Calculated properties

[r2SCAN] monoclinic Mo2AsS2(010) surface [P21/m], 9.5 Å thick film: DOS near EF (about ±0.2 eV) = 0.357 states/eV per atom
[HISS] ε-TaN [P-62m], chromium atom occupying a tantalum lattice site (CrTa) (6-fold site), Cr doping level: 11.1% (remark: doubtful: the cells may differ in a second way, such as a distortion that only some of them made, so their differences needn't come from the stated change): total spin magnetic moment of the cell = 2.071 μB, maximum spin magnetic moment on a single atom = 2.412 μB
[EAM (force field)] rhombohedral TiW6 [R-3]: volume = 16.1 Å³ per atom
[HSE06] Sr2MgBiP [Cmc21]: calculated energy band gap = 0.99 eV
[rSCAN] tetragonal YAgSe2(001) surface [P-421m], 4.3 Å thick film: ionisation energy = 6.14 eV
[SOGGA] orthorhombic Ba2MgAl3Ge4 [C222], lead atom occupying an aluminum lattice site (PbAl) (5-fold site), 1 of 9 replaced: DOS near EF (about ±0.4 eV) = 0.336 states/eV per atom
[HSE06] CsLuTe2 [P63/mmc], (11-20) surface, 4.4 Å film: ionisation energy = 5.24 eV
[optB88-vdW] CaInN [P4/nmm] (remark: doubtful: it includes the strain energy of another functional's geometry): ΔEf = -0.71 eV per atom